Calculated properties

SnTiBa2O6 (Amm2, orthorhombic), La replacing Ba, 1 out of 6 by r²SCAN -> lattice parameter a 8.074 Å, b 5.755 Å, lattice parameter c 5.761 Å, mean dopant–neighbour distance over the 12 closest atoms 2.800 Å, lattice volume change on a per-atom basis -1.744 %
CuCNS (P63mc, hexagonal), vanadium replacing Cu, 1 out of 8 by GGA-PBEsol -> lattice parameter a 3.764 Å, lattice parameter c 10.95 Å, mean shortest interatomic distance from the doping site 1.939 Å, lattice volume change on a per-atom basis 0.963 %
Y4As3Sb (Cmmm), Ge substituting for Sb, 1 in 4 by r²SCAN -> lattice parameter a 8.362 Å, b 11.81 Å, lattice parameter c 4.164 Å, mean dopant–neighbour distance over the 6 closest atoms 2.922 Å, lattice volume change on a per-atom basis -1.066 %
Ga3NiRh2Hf3 (P31m, trigonal) by r²SCAN -> lattice parameter a 7.137 Å, lattice parameter c 3.291 Å
Co7Ti4Ge6 (Im-3m, cubic), Si replacing Co (6-fold site), 1 out of 14 by r²SCAN -> lattice parameter a 7.649 Å, mean dopant–neighbour distance over the 6 closest atoms 2.474 Å, lattice volume change on a per-atom basis 2.245 %
CoIn4 (R-3m), Cd substituting for In (12-fold site), 1 in 28 by r²SCAN -> lattice parameter a 6.987 Å, lattice parameter c 8.623 Å, mean dopant–neighbour distance over the 12 closest atoms 3.461 Å, lattice volume change on a per-atom basis -0.009 %
Cu3Ag2, (101)-oriented film, approximately 8 Å thick by GGA-PBEsol -> lattice parameter a 2.783 Å, b 17.64 Å, average nearest-neighbor distance ⟨dNN⟩ 2.495 Å, thickness d from the bottommost to the topmost atom 7.160 Å
Pb5S4Te (Immm, orthorhombic) by r²SCAN -> lattice parameter a 4.294 Å, b 6.130 Å, lattice parameter c 21.51 Å, density 7.577 g/cm^3, average nearest-neighbor distance ⟨dNN⟩ 2.986 Å, shortest interatomic distance 2.951 Å
AlIn5N5As (P3m1, trigonal), Ge replacing Al, 1 out of 4 by r²SCAN -> lattice parameter a 3.565 Å, lattice parameter c 18.02 Å, mean dopant–neighbour distance over the 4 closest atoms 2.185 Å, lattice volume change on a per-atom basis 0.865 %
Zn2Sr3Ba (P4mm, tetragonal), La replacing Sr (13-fold site), 1 out of 12 by r²SCAN -> lattice parameter a 3.978 Å, lattice parameter c 14.55 Å, mean dopant–neighbour distance over the 13 closest atoms 3.839 Å, lattice volume change on a per-atom basis -1.361 %
Mo2MgO5 (Cmcm, orthorhombic) by r²SCAN -> lattice parameter a 4.000 Å, b 9.288 Å, lattice parameter c 10.04 Å
MgHf5Ir6 (Immm) by r²SCAN -> lattice parameter a 4.372 Å, b 7.089 Å, lattice parameter c 13.13 Å, density 16.89 g/cm^3, average nearest-neighbor distance ⟨dNN⟩ 2.788 Å, shortest interatomic distance 2.767 Å
SnAl5CaBa4 (P-6m2, hexagonal), Zn replacing Sn, 1 out of 4 by r²SCAN -> lattice parameter a 5.980 Å, lattice parameter c 10.92 Å, mean dopant–neighbour distance over the 5 closest atoms 3.463 Å, lattice volume change on a per-atom basis -0.079 %
V3S4 (P63/m), W substituting for V, 1 in 12 by r²SCAN -> lattice parameter a 9.126 Å, lattice parameter c 3.218 Å, mean dopant–neighbour distance over the 8 closest atoms 2.499 Å, lattice volume change on a per-atom basis 0.981 %
Al2CuPt3 (P4/mmm, tetragonal), Ag replacing Cu, 1 out of 4 by r²SCAN -> lattice parameter a 2.849 Å, lattice parameter c 10.55 Å, mean dopant–neighbour distance over the 12 closest atoms 2.802 Å, lattice volume change on a per-atom basis 1.917 %
NbTi4Zr2N7 (R-3m, rhombohedral), O replacing N (site 2 of 4), doped with 14.3% oxygen by r²SCAN -> lattice parameter a 3.088 Å, lattice parameter c 53.18 Å, mean dopant–neighbour distance over the 6 closest atoms 2.225 Å, lattice volume change on a per-atom basis 0.537 %
Zn2Cd4MgTe7 (Imm2, orthorhombic) by HSE -> lattice parameter a 4.531 Å, b 4.534 Å, lattice parameter c 45.29 Å
Mn3Ag3Na3Te5S (P31m, trigonal), intermediate pair by HSE (remark: not the ground state) -> lattice parameter a 7.833 Å, lattice parameter c 15.31 Å, minimum distance between the two sulfur atoms 7.655 Å
SnGe9Si2 (Cm, monoclinic), As replacing Ge (site 4 of 9), 1 out of 27 by r²SCAN -> lattice parameter a 13.36 Å, b 4.067 Å, lattice parameter c 11.40 Å, mean dopant–neighbour distance over the 4 closest atoms 2.496 Å, lattice volume change on a per-atom basis 0.543 %
AgNiCo2 (P4/mmm, tetragonal), Fe replacing Ni, 1 out of 8 by GGA-PBEsol -> lattice parameter a 3.588 Å, lattice parameter c 3.737 Å, mean dopant–neighbour distance over the 12 closest atoms 2.568 Å, lattice volume change on a per-atom basis 0.233 %
Ti2Te3 (R-3) by r²SCAN -> lattice parameter a 6.796 Å, lattice parameter c 19.01 Å
RhIrMnTa (I-4m2, tetragonal) by GGA-PBEsol -> lattice parameter a 3.905 Å, lattice parameter c 7.447 Å
beta-WB (Cmcm), P substituting for B, 12.5% P by r²SCAN -> lattice parameter a 3.156 Å, b 8.564 Å, lattice parameter c 3.196 Å, mean dopant–neighbour distance over the 2 closest atoms 2.145 Å, lattice volume change on a per-atom basis 4.374 %
Zr2Pd9Cu (P4/mmm) by r²SCAN -> lattice parameter a 3.966 Å, lattice parameter c 11.78 Å